DFT results

compound; symmetry; case; method; remark; result
Ta substituting for Co at the coincidence interface of Si-terminated CoSi2(111) with β-Si3N4(0001); -; one solute atom per 0.49 nm², matched at 4:1 surface cells, rotated by 0°, Si3N4 strained by -1.2% and -1.2%; DFT-PBEsol; "not checked against measurements; an idealized interface, with no sites tried inside the Si3N4; depends on the coverage, as the cell is narrow"; segregation energy from its most stable form, off the lattice sites beside an empty Co site, in bulk CoSi2 (negative if bound) (most stable site) -0.86 eV
regular (non-defect) O atom near the Si₄O₅N₂-on-Si(001) interface; -; 0.6 Å into the Si from interface 2, total charge +1, reaction: H in a bond of the channel → H on the interface's O; HISS + transition-state theory with a kT/h prefactor; "one path at one site in one model; an end point may not be fully relaxed; more than one step, with one saddle converged; the reactants have a lower arrangement; not checked against measurements"; "common logarithm of the forward rate coefficient in s⁻¹, with zero-point correction, at 125 °C -9.0; common logarithm of the forward rate coefficient in s⁻¹, with zero-point correction, at 400 °C 0.2"
β-Si₃N₄(0001) (NH₂: 6.0 nm⁻², NH: 6.0 nm⁻²); -; "etch step (*N)2(*NH)HfF + HF(g) + H2O(g) → (*N)2HfF2···*NH2 + H2O(g) (HF adding across the Hf-N back bond (to *NH), with H2O as the proton's relay; Hf in place of the reacting Si atom; the site also has a dative bond to *NH), 1.50 nm² cell"; HSE06-D3(BJ)//r2SCAN+rVV10 with a ωB97M-V cluster correction; r2SCAN+rVV10 missed its lab check on barriers; activation energy from the adsorbed state 0.77 eV
WF₆* → WF₅* + F* step on Si-terminated t-WSi₂(112) at a N(CH₃)₂ precoverage of 3.2 nm⁻²; -; 1.24 nm² cell; rev-vdW-DF2; this method missed its lab check on clean surfaces' barriers; E_a from the adsorbed reactant 0.29 eV
rhombohedral barium titanate; -; K_Ba; DFT (r2SCAN); -; "shortest K–O separation, defect charge +1 2.53 Å; off-center distance of the K dopant, charge state +1 0.13 Å"
wurtzite gallium nitride; -; Sc_Ga-Vac_N pair, in its lowest form at each charge; hybrid DFT (HSE06); not checked against measurements; "lowest principal value of the force dipole tensor at defect charge q = 0 (positive when it dilates the crystal) -1.5 eV; second-largest principal component of the elastic dipole tensor for charge state 0 (positive if the defect expands the lattice) 2.4 eV; largest eigenvalue of the defect force-dipole tensor at charge 0 (positive when the defect expands the lattice) 8.1 eV"
In-Ga-Zn oxide (amorphous, 4:1:1 metal atomic ratio); -; "O atom (bonded to 4 In; 2.92 Å from the defect) at an O vacancy with one H 4.2 Å away (charge -1; as H on metal; the missing O was bonded to 1 In and 2 Ga; the metals nearest to the vacant site are Zn at 1.7 Å, In at 1.8 Å, In at 2.3 Å, In at 2.4 Å and Ga at 3.5 Å)"; DFT (r2SCAN); "such values missed their lab check; a learned potential made the glass; metals trap two of the electrons, and in HSE06 such forms are almost never as stable as charge +1"; "oxygen-17 quadrupolar coupling C_Q 2.13 MHz; asymmetry η_Q of the quadrupole coupling tensor 0.68"
formation of Al(N(CH₃)₂)(Cp)* and N(CH₃)₂* from Al(N(CH₃)₂)2(Cp)* on CoAl(110) terminated by both Al and Co atoms; -; -; harmonic transition-state theory on RPBE//rev-vdW-DF2; an adsorbate's ring lies on the surface, and has nearly left its metal; log₁₀(k_−1/s⁻¹), reverse step, per site with θ = 1 for each reacting adsorbate, T = 300 °C 5.6
reaction TiCpCl3* → Ti(cyclo[CCHCHCHCH])Cl3* + H* on Si-terminated C54-TiSi2(111) precovered with 5.1 I per nm²; -; 1.36 nm² cell; harmonic transition-state theory on optB88-vdW//rev-vdW-DF2; "the same calculation in rev-vdW-DF2 missed its lab check on clean surfaces' barriers; the barrier may be too high, as the path starts above the reactants' lowest state; the surface itself rearranges; the layer rearranges into a higher form than its reference, and a lower one may exist; may be too fast, as any rise to the separated fragments isn't counted"; "log10(k_f/s⁻¹) at 200 °C -4.5; log10(k_f/s⁻¹) at 300 °C -1.6; log10(k_f/s⁻¹) at 400 °C 0.4; decadic logarithm of the reactive sticking coefficient at 300 °C in the absence of blocking by the layer -12.7"
MoBr₄* → MoBr₃* + Br* step on Si-terminated t-MoSi₂(112) at a CH₃ precoverage of 6.5 nm⁻²; -; 1.24 nm² cell; harmonic transition-state theory on rev-vdW-DF2; "this method missed its lab check on clean surfaces' barriers; the surface itself rearranges; the layer rearranges into a higher form than its reference, and a lower one may exist; an adsorbed state may be short-lived; the layer has a lower arrangement that the search missed; may include a further rebuilding of the surface; may be too fast, as any rise to the separated fragments isn't counted"; "log10(k_f/s⁻¹) at 200 °C 2.2; log10(k_f/s⁻¹) at 300 °C 3.6; log10(k_f/s⁻¹) at 400 °C 4.5"
the reactant complex of the gas-phase oxidative addition Ir(Me-amd)(CO)2 + CH3CH2I → Ir(Me-amd)(C2H5)I(CO)2; -; "singlet; Me-amd: N,N'-dimethylacetamidinate"; PBE0-D3(BJ)//ωB97X-D3(BJ); not checked against measurements; ΔH(298 K) relative to separated reactants -26.7 kJ/mol
α-quartz germanium dioxide; P3₁21; diffusion of interstitial chromium, path: the lowest for long-range travel along one line, charge +3; DFT (r2SCAN); "a rival form or path lies close; not checked against measurements"; activation volume for migration (positive when the barrier increases with pressure) 2.9 Å3
H₂ on the Si-terminated PtSi(011) surface (axes b < a < c) with a precoverage of 12.7 Pt per nm²; -; 1.58 nm² cell; rev-vdW-DF2; "this method missed its lab check on clean surfaces; the surface itself rearranges; the layer rearranges into a lower form than its reference; it may split as it lands; the layer is metastable"; E_ad (negative = bound) -0.18 eV
single Mo interstitial in amorphous SiOₓ, x = 1.75; -; charge +2, Fermi level at mid-gap, mean over cells' lowest sites; HSE06 on r2SCAN geometries; "not checked against measurements; the glass is a bond-switching model"; solution energy relative to a free molybdenum atom 0.85 eV
fluorinated (1̄11) surface of monoclinic HfO₂ with 18.3 F atoms per nm²; -; "surface F atom (bonded to Hf; 0.4 Å below the adsorbate-free surface's top heavy atom; one of 2 alike) beside intact adsorbed acetone, coverage 0.76 per nm²"; r2SCAN ΔSCF on r2SCAN+rVV10 geometries; "its lab check passed, but had no case like this; the surface is metastable, as it has a lower form; a bond of the surface opens"; F 1s binding energy (referenced to the vacuum level of the adsorbate-free surface, calibrated to one measured line) 691.18 eV
Si dangling bond back-bonded to two O atoms and one Si atom near the SiO₂/Si₀.₇₅Ge₀.₂₅(110) interface (Si₀.₇₅Ge₀.₂₅ strained to Si); -; 1.4 Å into the amorphous SiO2 from interface 1, total charge 0, reaction: Si-H + HCl → Si-Cl + H2; r2SCAN + harmonic transition-state theory; "one path at one site in one model; the products have a lower arrangement; only H's modes are counted; no tunnelling; not checked against measurements"; "factor by which the reverse reaction is faster with hydrogen than with deuterium at 125 °C 2.0; factor by which the reverse reaction is faster with hydrogen than with deuterium at 400 °C 1.9"
alpha-quartz silica; -; Vac_Si-Hᵢ pair, in its lowest form at each charge; hybrid DFT (HSE06); "depends on the cell's size; not checked against measurements"; "pressure coefficient of the (+1/0) transition level relative to the valence band maximum 95 meV/GPa; rate of change with pressure of E_C − E_T for the (+1/0) level 10 meV/GPa"
polar orthorhombic (Pca21) HfO₂ with Sc on 6.25% of the cation sites and W on 3.12% of the cation sites; -; stress-free, one quasi-random Hf29Sc2WO64 cell, uniform polarization reversal with the polar and spacer layers swapping roles; DFT (LDA); "the same calculation in r2SCAN+rVV10 missed its lab check; another path to the same state is lower; real films switch at far lower fields"; "forward intrinsic coercive field (maximum-slope estimate from the switching path) 18.7 MV/cm; backward intrinsic coercive field (maximum-slope estimate from the switching path) 19.8 MV/cm"
HZO (HfZrO₄); Pc; Al_Zr-Al_Zr pair, polar orthorhombic phase, Hf and Zr in alternate (001) planes, charge -1, spin 1/2, about C1 symmetry, nucleus: Al with 5 O at 1.86 to 2.20 Å, part of the defect, 2.74 Å from the atom with the most spin; r2SCAN on HSE06 geometries; this charge is never the stable one; "aluminum-27 nuclear quadrupole coupling eQV_zz/h 6.51 MHz; Voronoi spin population of the atom -0.002 electrons"
one P atom on free-standing monolayer 1H-WS₂ with a double S vacancy spanning both faces at minimum separation; -; -; transition-state theory on HSE06-D3(BJ) on r2SCAN+rVV10 geometries; "not checked against measurements; bonds of the sheet break open; only between two bound sites, not for getting free; leaving the opening costs more; rough, by a factor of ten or more; no tunnelling"; "decadic logarithm of the rate coefficient in s⁻¹ for surmounting the through-sheet barrier from the landing site at 25 °C -27.2; decadic logarithm of the rate coefficient in s⁻¹ for surmounting the through-sheet barrier from the landing site at 400 °C -4.9"
amorphous InGaO_x (In/Ga = 1/5); -; "Ga atom (with a share of the trapped electrons; neighbours O at 1.96, 2.01, 2.02 and 2.11 Å; nearest metal Ga at 2.45 Å; 3.15 Å from the defect) at interstitial H (charge -1; as a hydroxyl; nearest metals Ga at 2.3 Å, Ga at 2.8 Å, Ga at 2.8 Å, Ga at 2.8 Å and Ga at 3.2 Å)"; r2SCAN ΔSCF; "not checked against measurements; a learned potential made the glass; the structure isn't a minimum in HSE06; metals trap two of the electrons, and in HSE06 such forms are almost never as stable as charge +1; without the cell's charged background, about 0.2 eV higher per unit of positive charge"; core-electron binding energy shift ΔCEBE of Ga 2p from the Ga mean in the defect-free film -0.60 eV
amorphous InZnO_x (In/Zn = 1/1); -; "In atom (neighbours O at 2.10, 2.11, 2.12, 2.15 and 2.17 Å; nearest metal Zn at 3.09 Å; 2.48 Å from the defect) at an O vacancy (charge +2; the missing O was bonded to 3 In and 1 Zn; nearest metals In at 2.0 Å, Zn at 2.2 Å, In at 2.4 Å, In at 2.5 Å and In at 3.5 Å)"; r2SCAN ΔSCF; "not checked against measurements; a learned potential made the glass; without the cell's charged background, about 0.2 eV higher per unit of positive charge"; core-electron binding energy shift ΔCEBE of In 3d from the In mean in the defect-free film 0.49 eV
disilicon dinitride oxide (Si₂N₂O); Cmc2₁; Al_Si-N_O pair, in its lowest form at each charge; DD-r2SCAN; "the pair may not be bound; the supercell may bias an open shell's anisotropy; not checked against measurements"; "sensitivity of the defect formation energy to biaxial tensile strain in the (001) plane, charge state -1, electron chemical potential at the VBM -201 meV/%; strain derivative of the defect formation energy under uniaxial tension along [100], charge state -1, Fermi level at the VBM -100 meV/%"
O vacancy with 2 H atoms added near the interface between SiO₂ and GaN(11̄00); -; 0.7 Å into the amorphous SiO2 from interface 1; DFT (r2SCAN); "one site in one model; not checked against measurements"; "E_B (positive = exothermic binding) from 2 atomic H, same charge +1 on both sides of the reaction 4.92 eV; E_B (positive = exothermic binding) from 2 atomic H, same charge 0 on both sides of the reaction 4.29 eV; E_b relative to 2 isolated H atoms (E_b > 0 if bound), E_F at the conduction band minimum of GaN 4.29 eV"
rearranged m-ZrO₂(001) slab with HCl adsorbed on the bare surface at an areal density of 2.8 nm⁻²; -; reaction HCl(g) → HCl(surface, split or whole), 1.07 nm² cell; RPBE//r2SCAN+rVV10; "not checked against measurements; a rebuilt layer, which a real surface needn't reach"; "average reaction energy from zero to this coverage -1.20 eV; ΔE_r averaged over the coverage interval starting at 0.9 nm⁻² and ending at this coverage -0.86 eV"
amorphous In-Ga-Zn oxide (In:Ga:Zn = 2:3:1); -; "O atom (bonded to 1 In and 2 Ga; 2.97 Å from the defect) at an O vacancy (charge +2; the missing O was bonded to 1 In and 2 Ga; nearest metals Ga at 2.4 Å, In at 2.5 Å, Ga at 3.4 Å, In at 3.4 Å and Ga at 3.4 Å)"; DFT (r2SCAN); "not checked against measurements; a learned potential made the glass; includes a lasting rearrangement of the glass; without the cell's charged background, about 0.2 eV higher per unit of positive charge; with the core hole its sign may differ"; "O 1s XPS binding energy shift (initial-state approximation) referenced to the mean of all O sites in the defect-free film 0.04 eV; ΔE_B(O 1s, initial state) with respect to the same site in the defect-free cell 0.19 eV"
wurtzite aluminum nitride; P6₃mc; B_Al-Nᵢ pair, charge +1, spin 1, about Cs symmetry, nucleus: B with 4 N at 1.61 to 1.63 Å, part of the defect, 1.62 Å from the atom with the most spin; hybrid DFT (HSE06); "the ground state is unsure; in a test radical the isotropic part was over 25% off the all-electron value"; "smallest-magnitude principal value of the ¹¹B hyperfine tensor 7.52 MHz; ¹¹B principal hyperfine component A_2 (intermediate in magnitude) 7.80 MHz; boron-11 HFC principal value (largest in magnitude) 22.6 MHz; core polarisation term of the ¹¹B isotropic HFCC -2.65 MHz"
amorphous Ga-Zn oxide (Ga:Zn = 5:1); -; Zn atom (bonded to 5 O at 2.01 to 2.13 Å), defect-free, quenched sample 4; HSE06 on r2SCAN geometries; "such values missed their lab check; a learned potential made the glass; the sign means little, as η is near 1"; ⁶⁷Zn quadrupole coupling C_Q (eQV_zz/h) -9.2 MHz
Mg at the bcc Mo Σ11 (113)[11̄0] symmetric tilt boundary; -; one solute atom per 0.99 nm²; DFT (r2SCAN); this method missed its lab check; E_seg,min (from a bulk Mo substitutional site, negative if bound) -1.16 eV
HfAl₂O₅ with an amorphous structure; -; reaction Al-O + HCl → Al-Cl + H-O of one molecule with one Al-O bond, at one 1.85 Å bond picked as typical, with the attacked Al bonded to 4 O, and the leaving O to 3 Al at angles of 119° and 121° to the bond; r2SCAN+rVV10; "a learned potential made the glass; other bonds change too; the molecule falls apart with no barrier; includes a lasting rearrangement of the glass"; zero-point vibrational energy correction to the reaction energy (isolated molecule and bare glass as reactants) 0.16 eV
4H-silicon carbide; P6₃mc; B_Si-Sc_Si pair, 4H polytype, charge 0, on the Si site with 4 C at 1.88 to 1.89 Å, atom: C with 1 B at 1.61 Å, 1 C at 1.84 Å, 2 Si at 1.99 to 2.00 Å and 1 Sc at 2.34 Å, 1.6 Å from the defect; HSE06 ΔSCF on r2SCAN geometries; such values missed their lab check; "C 1s BE shift referenced to the same crystallographic site in the pristine host 1.41 eV; ΔE_B(C 1s) relative to the perfect-crystal C site average 1.38 eV"
erbium-doped Hf₀.₅Zr₀.₅O₂, monoclinic P21/c polymorph, 6.25% cation-site substitution, 1.56% of O sites vacant as compensation; -; clamped to the polar phase's (001) plane at -2% biaxial strain, in its own lowest orientation, one quasi-random Hf15Zr15Er2O63 cell; DFT (r2SCAN); not checked against measurements; energy relative to the polar orthorhombic Pca2_1 film -30.9 meV per formula unit